First-principles data

## bare W(110), Mo(CO)6 adsorbed on a full inhibitor layer of butanal (bound by butanal → C4H7O* + ½ H2; 4.0 per nm²), less one molecule per cell,, 1.48 nm² cell
transition-state theory on optB88-vdW//r2SCAN+rVV10 results
remark: not checked against measurements; with estimated vibrations
Arrhenius activation energy of molecular desorption (250 °C): 0.84 eV
log10 of the rate constant of molecular desorption in s⁻¹ (150 °C): 9.5
log10 of the rate constant of molecular desorption in s⁻¹ (250 °C): 11.4
log10 of the rate constant of molecular desorption in s⁻¹ (350 °C): 12.7

## clean Mo(110) surface, MoO2Cl2 adsorbed on a full inhibitor layer of methoxytrimethylsilane (bound by SiMe3(OMe) → SiC4H11O* + ½ H2; 2.6 per nm²), lateral cell area: 1.54 nm²
transition-state theory on rev-vdW-DF2//r2SCAN+rVV10 results
remark: not checked against measurements; with estimated vibrations
Arrhenius activation energy of molecular desorption (400 °C): 3.97 eV
log10 of the rate constant of molecular desorption in s⁻¹ (250 °C): -20.2
log10 of the rate constant of molecular desorption in s⁻¹ (400 °C): -11.6
log10 of the rate constant of molecular desorption in s⁻¹ (550 °C): -6.2

## a-SiO$_2$ with a surface OH coverage of 4.1 per nm², bis(cyclopentadienyl)cobalt adsorbed, lateral cell area: 1.45 nm²
transition-state theory on rev-vdW-DF2//r2SCAN+rVV10 results
remark: not checked against measurements; one patch of a glass that a learned potential made; the slab has a lower form
Arrhenius activation energy of molecular desorption (250 °C): 0.69 eV
log10 of the rate constant of molecular desorption in s⁻¹ (150 °C): 8.8
log10 of the rate constant of molecular desorption in s⁻¹ (250 °C): 10.4
log10 of the rate constant of molecular desorption in s⁻¹ (350 °C): 11.4
log10 of the rate constant of molecular desorption in s⁻¹ (450 °C): 12.2

## a-Si$_3$N$_4$ with an areal density of 4.3 per nm² for NH$_2$ and 4.3 per nm² for NH, bis(ethylcyclopentadienyl)ruthenium adsorbed on a full inhibitor layer of 1,2,4-triazole (bound by triazole + NH2* → C2H2N3* + NH3; 3.4 per nm²), lateral cell area: 1.16 nm²
transition-state theory on HSE06-D3(BJ)//r2SCAN+rVV10 results
remark: not checked against measurements; one patch of a glass that a learned potential made; the slab has a lower form; with estimated vibrations
Arrhenius activation energy of molecular desorption (250 °C): 0.84 eV
log10 of the rate constant of molecular desorption in s⁻¹ (150 °C): 8.3
log10 of the rate constant of molecular desorption in s⁻¹ (250 °C): 10.2
log10 of the rate constant of molecular desorption in s⁻¹ (350 °C): 11.5

## bare C54-TiSi2(001), MoO2Cl2 adsorbed on a full inhibitor layer of butanethiol (bound by BuSH → C4H9S* + H*; 5.1 per nm²), less one molecule per cell,, 1.57 nm² cell
transition-state theory on optB88-vdW//r2SCAN+rVV10 results
remark: not checked against measurements; the slab has a lower form; with estimated vibrations
Arrhenius activation energy of molecular desorption (400 °C): 1.85 eV
log10 of the rate constant of molecular desorption in s⁻¹ (250 °C): 0.1
log10 of the rate constant of molecular desorption in s⁻¹ (400 °C): 4.1
log10 of the rate constant of molecular desorption in s⁻¹ (550 °C): 6.6

## a-HfO$_2$ with a surface OH coverage of 6.7 per nm², SiH4 adsorbed, lateral cell area: 1.19 nm²
transition-state theory on HSE06-D3(BJ)//r2SCAN+rVV10 results
remark: not checked against measurements; one patch of a glass that a learned potential made
Arrhenius activation energy of molecular desorption (250 °C): 0.39 eV
log10 of the rate constant of molecular desorption in s⁻¹ (150 °C): 9.5
log10 of the rate constant of molecular desorption in s⁻¹ (250 °C): 10.5
log10 of the rate constant of molecular desorption in s⁻¹ (350 °C): 11.1
log10 of the rate constant of molecular desorption in s⁻¹ (450 °C): 11.5

## amorphous Al2O3 with 7.2 OH per nm², 2,2,6,6-tetramethyl-3,5-heptanedione (enol) adsorbed, 2.22 nm² cell
transition-state theory on optB88-vdW//r2SCAN+rVV10 results
remark: not checked against measurements; one patch of a glass that a learned potential made; the slab has a lower form
Arrhenius activation energy of molecular desorption (250 °C): 1.50 eV
log10 of the rate constant of molecular desorption in s⁻¹ (150 °C): 1.0
log10 of the rate constant of molecular desorption in s⁻¹ (250 °C): 4.4
log10 of the rate constant of molecular desorption in s⁻¹ (350 °C): 6.7
log10 of the rate constant of molecular desorption in s⁻¹ (450 °C): 8.3

## bare Cu(111), bis(ethylcyclopentadienyl)ruthenium adsorbed on a full inhibitor layer of iodoethane (bound by EtI → C2H5* + I*; 2.7 per nm²), less one molecule per cell,, 1.48 nm² cell
transition-state theory on rev-vdW-DF2//r2SCAN+rVV10 results
remark: not checked against measurements; with estimated vibrations
Arrhenius activation energy of molecular desorption (250 °C): 0.82 eV
log10 of the rate constant of molecular desorption in s⁻¹ (150 °C): 8.5
log10 of the rate constant of molecular desorption in s⁻¹ (250 °C): 10.4
log10 of the rate constant of molecular desorption in s⁻¹ (350 °C): 11.6

## O-precovered Ru(0001) (θ = 0.25 ML, hcp hollows, 2×2 structure), HfCl4 adsorbed, lateral cell area: 1.01 nm²
transition-state theory on optB88-vdW//r2SCAN+rVV10 results
remark: not checked against measurements
Arrhenius activation energy of molecular desorption (250 °C): 2.23 eV
log10 of the rate constant of molecular desorption in s⁻¹ (150 °C): -9.6
log10 of the rate constant of molecular desorption in s⁻¹ (250 °C): -4.5
log10 of the rate constant of molecular desorption in s⁻¹ (350 °C): -1.1
log10 of the rate constant of molecular desorption in s⁻¹ (450 °C): 1.3

## bare TiN(100) surface, tricarbonyl(2,3-dimethylbutadiene)ruthenium adsorbed on a full inhibitor layer of acetic acid (bound by AcOH → C2H3O2* + ½ H2; 5.6 per nm²), less one molecule per cell,, lateral cell area: 1.78 nm²
transition-state theory on optB88-vdW//r2SCAN+rVV10 results
remark: not checked against measurements; with estimated vibrations
Arrhenius activation energy of molecular desorption (250 °C): 1.33 eV
log10 of the rate constant of molecular desorption in s⁻¹ (150 °C): 4.4
log10 of the rate constant of molecular desorption in s⁻¹ (250 °C): 7.4
log10 of the rate constant of molecular desorption in s⁻¹ (350 °C): 9.5